DFT results

crystal, case, method, remark, C_Q(¹⁷O) [MHz], asymmetry parameter of the nuclear quadrupole interaction
amorphous ternary oxide containing gallium and zinc in a mole ratio of 2 to 1, "O atom (bonded to 2 Ga and 2 Zn; 3.77 Å from the defect) at interstitial H (charge +1; as a hydroxyl; nearest metals Ga at 2.3 Å, Ga at 2.6 Å, Ga at 2.7 Å, Ga at 3.1 Å and Ga at 3.3 Å)", r2SCAN, such values missed their lab check; a learned potential made the glass; includes a lasting rearrangement of the glass, 3.59, 0.25